Computed values

compound, space group, functional, shear modulus μ [GPa], modulus of elasticity [GPa]
O₁₂Tl₂W₃, "C2/c, #15", r2SCAN+U, 26, 68
BaLa₂Sr₂Te₆Y, "R-3m, #166", r2SCAN+rVV10, 25, 64